Within r2SCAN+rVV10, La2TeI4 (space group C2/m, #12) is found to have an E_form of -1.77 eV/atom.
Within r2SCAN, Ir4NiGd (space group P63/mmc, #194) is found to have an E_form of -0.36 eV/atom.
Ca2ZnAs2 (space group Ibam) was studied in PBE, where its E_form equals -0.95 eV/atom.
Within r2SCAN, ZnSrAs2 (space group Pnma, #62) is found to have an E_form of -0.83 eV/atom.
RuCrBaH6 (space group P42/mmc, #131) was studied in r2SCAN, where its E_form equals -0.28 eV/atom.
Sc5RhGe3 (space group P63/mcm) was studied in PBE, where its E_form equals -0.78 eV/atom.
CuCeSi (space group P63/mmc, #194) was studied in PBE, where its E_form equals -0.56 eV/atom.
TiCu2BaSe4 (space group Ama2, #40) was studied in HSEsol, where its E_form equals -1.16 eV/atom.
ZnS2O7 (space group P-1, #2) was studied in r2SCAN, where its E_form equals -1.44 eV/atom.
ScPb2SbO6 (space group R3, #146) was studied in r2SCAN+rVV10, where its E_form equals -2.12 eV/atom.
Within r2SCAN, Ir3Re (space group R-3, #148) is found to have an E_form of -0.12 eV/atom.
V7K4SbO20 (space group Pc, #7) was studied in r2SCAN+U, where its E_form equals -2.36 eV/atom.